First-principles data

LiAgIn2Se4 [I-4]
functional: DFT (PBEsol)
K0: 41 GPa

MgZnSSe [Pmm2, no. 25], uniaxial strain ∥ [001]: -1%
functional: DFT (PBE)
electron effective mass: 0.18 m_e

La2VAlO6 [P4/mmm, no. 123]
functional: DFT (PBEsol)
E_form: -3.22 eV per atom

ScGaZnO4 [R3m, no. 160], fixed InGaZnO4 cell
functional: DFT (r2SCAN)
theoretical electronic band gap: 2.75 eV

Ti3HfCN3 [R3m, no. 160]
functional: optB88-vdW
V/N: 10.3 Å^3/atom

AlB5N6 [P-62m, no. 189], uniaxial strain ∥ [1-100]: -1.5%
functional: HSE06@PBE
theoretical electronic band gap: 5.16 eV

PbSnNCl [R3m, no. 160]
functional: PET-MAD-S 1.6 (machine-learned potential)
K0: 33 GPa

WMoSe2Te2 [P3m1, no. 156], under biaxial strain of -0.5% in the (0001) plane
functional: optB88-vdW
electron effective mass: 0.57 m_e

Hf2ZrGeO8 [P2, no. 3]
functional: PET-OMat-S (machine-learned potential)
V/N: 13.4 Å^3/atom

h-ScN [P63/mmc, no. 194]
functional: LAK
theoretical electronic band gap: 1.09 eV
expt.: ScN (Fm-3m): band gap 0.9 eV

Ca3SnI8 [P3m1, no. 156], under biaxial strain of +1% in the (0001) plane
functional: GLLB-SC
theoretical electronic band gap: 3.36 eV

CdZnS2 [R3m, no. 160]
functional: Stillinger-Weber (force field)
lowest zone-center optical phonon frequency (negative if imaginary): 98.44 cm^-1

NaY3S3TeSe [P-6, no. 174]
functional: revPBE
remark: doubtful: it includes the strain energy of another functional's geometry
E_form: -1.41 eV per atom

h-BN, +1.5% biaxial strain in (0001), no Poisson relaxation
functional: rev-vdW-DF2
lowest zone-center optical phonon frequency (negative if imaginary): 40.03 cm^-1

AgSnF6 [P-1]
functional: PBE+D3(BJ)
theoretical electronic band gap: 0.00 eV

SiO2 [P6222], -1% biaxial strain in the (10-10) plane
functional: SCAN
total energy per atom referenced to zero strain: 2.041 meV per atom
average in-plane stress (σxx + σyy)/2 (tensile > 0): -2.243 GPa

ScYAl2N4 [P2/m, no. 10], under biaxial strain of -1.5% in the (010) plane
functional: SevenNet-0+D3(BJ) (machine-learned potential)
V/N: 10.5 Å^3/atom

Ge7Si9 [Pm, no. 6], under biaxial strain of +2.4% in the (010) plane
functional: DFT (PBEsol)
average in-plane stress (σxx + σyy)/2 (tensile > 0): 4.239 GPa

PdNiGe2 [Pmn21, no. 31], under biaxial strain of +1.2% in the (001) plane
functional: DFT (PBE)
V/N: 15.4 Å^3/atom

MgZnO2 [R-3m], +2.4% uniaxial strain along [0001]
functional: DFT (PBEsol)
hole effective mass (harmonic mean over directions): 1.060 m_e

Ga3N2Sb [P63mc, no. 186]
functional: SCAN
density of states within about 0.4 eV of the Fermi energy: 0.185 states/eV per atom

W6Mo [Fmmm, no. 69], under biaxial strain of +2% in the (010) plane
functional: DFT (PBEsol)
density of states within about 0.2 eV of the Fermi energy: 0.509 states/eV per atom
total energy per atom referenced to zero strain: 19.72 meV per atom
average in-plane stress (σxx + σyy)/2 (tensile > 0): 9.861 GPa

CaAgAs [P63/mmc]
functional: rSCAN
remark: doubtful: it includes the strain energy of another functional's geometry
E_form: -0.85 eV per atom

GaAlAsSb [P3m1, no. 156], uniaxial strain ∥ [1-100]: +1.2%
functional: PBE+D3
theoretical electronic band gap: 0.00 eV

MgMn6Sn6 [P6/mmm], spins ferromagnetic
functional: DFT (r2SCAN)
total magnetic moment per atom: 1.27 μ_B/atom

matlockite-type BaFI [P4/nmm, no. 129], under uniaxial strain of +1.6% in the [100] direction, other dimensions fixed
functional: HSE06@PBE
theoretical electronic band gap: 4.85 eV

HfTi6N7 [I4/mmm, no. 139]
functional: PET-OMat-S (machine-learned potential)
elastic stiffness constant C44: 128.3 GPa
Voigt-Reuss-Hill Poisson ratio ν_VRH: 0.262
longitudinal wave velocity of the polycrystalline aggregate: 8.388 km/s
vt (polycrystal): 4.766 km/s
elastic-constant Debye temperature TD: 732.5 K

RbGaSiO4 [P63, no. 173], fixed RbAlSiO4 cell
functional: DFT (PBE)
electron effective mass: 0.46 m_e

Ge5Sn [I-4m2, no. 119], uniaxial strain ∥ [001]: +0.75%
functional: GFN1-xTB (tight binding)
V/N: 25.6 Å^3/atom

SnSSe [Cm, no. 8], under biaxial strain of +1% in the (001) plane
functional: DFT-LDA
theoretical minimum direct band gap: 0.721 eV

InGaNSb [R3m, no. 160], uniaxial strain ∥ [0001]: -0.8%
functional: DFT (PBEsol)
V/N: 21.4 Å^3/atom

Zn2SSe [P-4m2, no. 115], under biaxial strain of -1% in the (001) plane
functional: Stillinger-Weber (force field)
total energy per atom referenced to zero strain: 1.372 meV per atom
average in-plane stress (σxx + σyy)/2 (tensile > 0): -1.028 GPa